| formula | symmetry | case | functional | remark | result |
|---|---|---|---|---|---|
| Mg3Au | P63/mmc | r2SCAN structure | r2SCAN + Boltzmann transport with a constant mean free path | this method missed its lab check | apparent carrier concentration from the magnitude of the mean Hall coefficient at 295 K 2.39 ×10²² cm⁻³; Hall mobility at 295 K divided by the mean free path in nm 1.76 cm²/Vs |
| reaction Ti(N(CH3)2)4* → Ti(CH3NCH2)(N(CH3)2)3* + H* on Al-terminated γ-TiAl(110) | - | - | rev-vdW-DF2 | this method missed its lab check; DFT didn't follow the whole path | E_a from the adsorbed reactant 1.19 eV; apparent activation barrier, referenced to the gas-phase reactant -0.39 eV |
| clean (111) surface of copper | - | Br atom (in BBr2; bonded to B, and to Cu of the surface) of reacted BBr3 (split into BBr2 (on Cu) and Br (on Cu)), adsorbate coverage of 1.14 per nm² | PBEsol ΔSCF on r2SCAN+rVV10 geometries | not checked against measurements; other products may be lower | Br 3d5/2 core-level shift (CLS) from Br bound to B in gas-phase BBr3 after conversion to the vacuum scale by adding the adsorbate-free surface's work function -2.49 eV |
| atomic H adsorbed on Si0.5Ge0.5(100)-(2×1), with one H on each dimer atom | - | 0.82 adsorbates per nm² | HSE06-D3//r2SCAN+rVV10 | not checked against measurements; one random arrangement of the alloy; a bond of the surface opens | adsorption energy, defined as E(adsorbate/surface) − E(surface) − E(free adsorbate) -1.41 eV; E(adsorbate/surface) − E(surface) − ½E(H2) 0.85 eV |
| Sc2Pt3Si2 | Pbam | r2SCAN structure, axes c < a < b | r2SCAN | - | ρλ along the a axis at constant λ 112 ×10⁻¹⁶ Ω m²; resistivity–mean free path product for transport along b, constant-λ approximation 47.2 ×10⁻¹⁶ Ω m²; resistivity–mean free path product for transport along c, constant-λ approximation 34.0 ×10⁻¹⁶ Ω m²; ρ·λ (constant-MFP model, with ρ taken as 3/Tr σ) 50.4 ×10⁻¹⁶ Ω m² |
| amorphous In-Ga-Zn-O (In:Ga:Zn = 4:1:1) | - | O atom (bonded to 3 In and 1 Ga; 2.66 Å from the defect) at an O vacancy holding one H (charge +1; as H on metal; the missing O was bonded to 2 In, 1 Ga and 1 Zn; nearest metals Ga at 2.0 Å, Zn at 2.2 Å, In at 2.4 Å, In at 2.6 Å and In at 2.8 Å) | r2SCAN | such values missed their lab check; a learned potential made the glass; the sign means little, as η is near 1 | oxygen-17 quadrupolar coupling C_Q -1.63 MHz; η_Q 0.90 |
| ZrCl4/rutile SnO2(110), hydroxylated (terminal OH: 4.7 nm⁻², bridging OH: 4.7 nm⁻²) | - | adsorbed as the whole molecule, 0.78 per square nanometre | r2SCAN+rVV10 | - | net Bader charge of the adsorbate -0.05 e; adsorption-induced vacuum level shift 1.24 eV |
| gas-phase reaction Ir(iPr-amd)(CO)2 → Ir(iPr-amd)(CO) + CO | - | iPr-amd: N,N'-diisopropylacetamidinato | PBE0-D3(BJ) | - | Ir-C bond length to the leaving ligand in the reactant 1.840 Å; total Mayer-Wiberg bond order to the leaving ligand 1.14; relaxed force constant of the bond that breaks 437 N/m; Σq_Bader over the atoms of the leaving ligand, reactant state -0.18 e; vertical electronic dissociation energy (unrelaxed fragments) 328 kJ mol⁻¹ |
| wurtzite AlN with La on 8.33% of the cation sites, with the dopants filling adjacent basal planes in turn | - | stress-free, Al44La4N48 cell, lowest unconstrained path found for polarization reversal in 48 formula units | HSE06 on r2SCAN+rVV10 geometries | - | computed E_gap (at the transition state) 3.57 eV |
| fcc copper(001) / fcc iridium(001) | - | listed from the bottom up, coherent, strained by up to 3.8%, close-packed rows parallel | PBEsol + Landauer transport | the same calculation in r2SCAN missed its lab check; an idealized interface | Sharvin-corrected specific resistance 0.638 fΩ m²; mean electron reflectivity seen from the lower Cu 30.9 %; average reflection probability R for electrons incident from the upper Ir side 65.8 %; conductance per area from the Landauer formula 0.7569 ×10¹⁵ S/m² |
| amorphous ternary oxide containing gallium and zinc in a mole ratio of 5 to 1 | - | O atom (bonded to 3 Ga; 3.15 Å from the defect) at an O vacancy (charge +2; the missing O was bonded to 4 Ga; nearest metals Ga at 1.9 Å, Ga at 2.1 Å, Ga at 2.2 Å, Ga at 2.4 Å and Ga at 3.6 Å) | HSE06 on r2SCAN geometries | such values missed their lab check; a learned potential made the glass | oxygen-17 quadrupolar coupling C_Q 5.40 MHz |
| W2B | I4/mcm | r2SCAN structure | LAK | the lattice has imaginary phonons at 295 K in one or more functionals | ⟨v_F⟩ 6.72 ×10⁵ m/s |
| HCl/porous graphene (one molecule, free-standing sheet, one C6 ring removed, 6 rim atoms with one H each) | - | - | transition-state theory on rev-vdW-DF2 on r2SCAN+rVV10 geometries | not checked against measurements; rough, by a factor of ten or more; no tunnelling | base-10 logarithm of the membrane-crossing rate per opening in s⁻¹ from the gas phase at 1 bar and 25 °C -34.1; base-10 logarithm of the membrane-crossing rate per opening in s⁻¹ from the gas phase at 1 bar and 400 °C -12.5 |
| a-HfO2 with a surface OH coverage of 6.7 per nm² | - | tetrakis(dimethylamido)hafnium adsorbed on a full inhibitor layer of trimethoxy(propyl)silane (bound by Si(nPr)(OMe)3 + H* → SiC5H13O2* + CH4O; 2.5 per nm²), less one molecule per cell,, surface cell area 1.19 nm² | r2SCAN+rVV10 | one patch of a glass that a learned potential made | nearest-neighbor distance from the molecule's H to inhibitor C 2.57 Å; z-position of the precursor Hf relative to the top heavy atom of the undisturbed layer 0.8 Å; sum of the Bader net atomic charges over the adsorbed molecule 0.02 e |
| amorphous MoO3 with 4.1 × 10¹⁴ OH/cm² (model of Mo native oxide) | - | reaction O-H* + MoCl5 → O-MoCl4* + HCl at a full inhibitor layer of butanethiol (bound by BuSH + OH* → C4H9S* + H2O; 4.1 per nm²), less one molecule per cell,, surface cell area 1.46 nm² | r2SCAN+rVV10 | not checked against measurements; from a constrained structure, not a true saddle; one patch of a glass that a learned potential made; the products lie above the transition state | apparent activation energy relative to the separated reactants -0.48 eV; ΔE_TS, inhibited minus uninhibited surface, each at its best site -0.19 eV |
| gaseous VS⁻ | - | triplet, anion of: vanadium monosulfide | PBE0-D3(BJ)//ωB97X-D3(BJ) | a ground state's spin is unsure | relative electronic energy of the quintet state (triplet = 0) -0.02 eV |
| gaseous Ru(PH3) | - | name: (phosphine)ruthenium | ωB97M-V without VV10//ωB97X-D3(BJ) | not checked against measurements; a species has a lower, rearranged form | α_iso (static, electronic) 12.3 Å^3 |
| a-InGaZnO4 model prepared by cooling at 3 K/ps | - | O atom (bonded to 1 In, 1 Ga and 1 Zn; 2.63 Å from the defect) at an O vacancy holding one H (charge +1; as H on metal; the missing O was bonded to 1 In, 1 Ga and 2 Zn; nearest metals Ga at 1.9 Å, Zn at 2.1 Å, Zn at 2.5 Å, In at 2.6 Å and Ga at 3.5 Å) | r2SCAN | such values missed their lab check; a learned potential made the glass | oxygen-17 quadrupolar coupling C_Q 6.20 MHz; η_Q 0.30 |
| H-free amorphous silicon oxycarbide with 9 at.% C (Si42C10O64 model) | - | reaction Si-C + NH3 → Si-NH2 + H-C of one molecule with one Si-C bond, one typical bond, r(Si–C) = 1.89 Å, CN(attacked Si) = 3 O + 1 C, CN(leaving C) = 4 Si, θ at C = 107°, 114°, 117° relative to the bond | transition-state theory on r2SCAN+rVV10 | not checked against measurements; the glass is a bond-switching model; other bonds change too; includes the molecule's move from another atom, where it may react more easily; no tunnelling or back reaction | log10 of the frequency factor in s⁻¹ at 25 °C, zero-point term included 14.7; decadic logarithm of the rate coefficient in s⁻¹ for a molecule in the site neighbouring the bond at 400 °C -7.6; log10 of the frequency factor in s⁻¹ at 400 °C, zero-point term included 13.7; decadic logarithm of the rate coefficient in s⁻¹ for a molecule in the site neighbouring the bond at 900 °C 1.2; log10 of the frequency factor in s⁻¹ at 900 °C, zero-point term included 13.5 |
| OH/H-terminated Si(100)-(2×1) (one of each per dimer, all OH on the same side of the dimer row) | - | O atom (in CH2O2; bonded to H and C) of reacted HCOOH (inserted into a surface Si-Si bond), adsorbate coverage of 0.85 per nm² | PBEsol ΔSCF on r2SCAN+rVV10 geometries | not checked against measurements; other products may be lower | O 1s core-level shift (CLS) from the O with H and C as bonded neighbors in an isolated HCOOH molecule -3.30 eV |
| amorphous In-Ga-Zn oxide (In:Ga:Zn = 1:3:2) | - | O atom (neighbours Ga at 1.84 Å (which has 4 O), Ga at 1.86 Å (4 O), Zn at 1.99 Å (4 O); 2.53 Å from the defect) at an O vacancy holding one H (charge -1; as H on metal; the missing O was bonded to 3 Ga and 1 Zn; nearest metals Ga at 2.0 Å, Ga at 2.2 Å, Ga at 2.4 Å, Zn at 2.4 Å and Ga at 3.0 Å) | HSE06 on r2SCAN geometries | such values missed their lab check; a learned potential made the glass; it may ionize in a larger cell; metals trap two of the electrons, and in HSE06 such forms are almost never as stable as charge +1; includes a lasting rearrangement of the glass | oxygen-17 quadrupolar coupling C_Q 5.54 MHz; η_Q 0.40 |
| ionizing collision of an electron with a free GaCl2Br molecule producing GaClBr + Cl⁺ + 2e | - | - | B2GP-PLYP-D3(BJ)//ωB97X-D3(BJ) | not checked against measurements | thermodynamic threshold (T = 0 K) 16.94 eV |
| ligand dissociation step Al(L)I* → AlI* + L* (L = N,N'-dimethylacetamidinate) on the Al/Rh-terminated RhAl(110) slab | - | Me-amd: N,N'-dimethylacetamidinate | optB88-vdW//rev-vdW-DF2 | this method puts whole depositions too far uphill; a pose with a barely broken bond is lower | surface reaction energy ΔE, each adsorbate in its own cell 0.58 eV |
| gas-phase reaction Hf(CH3)2Cp2 + Si(O)(OSiH3)3 → Hf(CH2)(CH3)Cp2 + Si(OH)(OSiH3)3 | - | second reactant: a molecular model of a non-bridging oxygen, which is an Si-O radical; surface modeled: silica | PBE0-D3(BJ)//ωB97X-D3(BJ) | not checked against measurements | ΔH_rxn at 298 K -100.9 kJ mol⁻¹ |